Simulation summary

Calculations on the (021) surface of La3InPo6 (Cmc21) with r2SCAN yield a specific surface energy of 0.33 J m⁻².
With r2SCAN, we obtain for the (311) surface of fluorite-type CuAl2 (Fm-3m) a specific surface energy of 1.58 J m⁻².
With r2SCAN, we obtain for a (10$\bar{1}$4) slab of PbRbF$_{3}$ (R3c) a specific surface energy of 0.18 J m⁻².
With r2SCAN, we obtain for a (331) slab of YHF$_{2}$ (Fm$\bar{3}$m) a specific surface energy of 0.25 J m⁻².
With r2SCAN, we obtain for the (211) surface of LiNbIr6 (Fm-3m) a specific surface energy of 2.67 J m⁻².
With r2SCAN, we obtain for the (11-23) surface of Tc3H (R-3c) a specific surface energy of 2.47 J m⁻².
With r2SCAN, we obtain for a (20$\bar{2}$1) slab of TaC (P6$_{3}$/mmc) a specific surface energy of 2.83 J m⁻². In the lab, TaC (phase not stated) shows a mean surface energy of 1.29 J/m² (1373 K).
Calculations on the (211) surface of zinc-blende MnSe (F-43m) with r2SCAN+rVV10 yield a specific surface energy of 0.82 J m⁻².